DFT results

indium gallium oxide (amorphous, 1 In per 2 Ga), In atom (bonded to 6 O at 2.07 to 2.53 Å), defect-free, quenched sample 8 by LAK on r2SCAN geometries (remark: such values missed their lab check, which had only other elements; a learned potential made the glass; the sign means little, as η is near 1) -> ¹¹⁵In nuclear quadrupole coupling constant (C_Q) 307 MHz